Compound  Symmetry  Case  Functional  Remark  Calculated band gap [eV]  observed
trigonal SiGe  P3m1, no. 156  under biaxial strain of -0.75% in the (0001) plane  GW (G0W0@PBEsol)  -  0.91  Si0.5Ge0.5 (alloy, amorphous): optical gap 1.45 eV (film, hydrogenated a-Si,Ge:H, about 50 at.% Ge, glow discharge, Tauc plot)
In2GaSe3  -  two-dimensional crystal  HSE06@PBE  -  2.43  -
hexagonal Li6PBi  P-6m2, no. 187  under biaxial strain of -1.5% in the (0001) plane  LDA (VWN)  doubtful: the gap is so narrow that the bands may be crossed or inverted  0.09  -
As2Se3  -  two-dimensional crystal  HSE06@PBE  -  1.15  -